Calculated properties

| compound | symmetry | case | method | Ba–As nearest-neighbour bond length for charge +2 [Å] | off-centre displacement of the Ba atom at charge +2 [Å] | Ba–As nearest-neighbour bond length for charge +1 [Å] | off-centre displacement of the Ba atom at charge +1 [Å] | Ba–As nearest-neighbour bond length for charge 0 [Å] | off-centre displacement of the Ba atom at charge 0 [Å] |
|---|---|---|---|---|---|---|---|---|---|
| cubic InAl3As4 | P-43m, no. 215 | Ba_Al center, atomically ordered alloy | DD-RSH-CAM | 3.08 | 0.95 | 2.97 | 0.94 | 2.97 | 0.83 |